First-principles data

Ge₂Ta₂Ti in P4/mbm (nonmagnetic calculation) was studied in r2SCAN, where its volume equals 16.2 A^3/atom.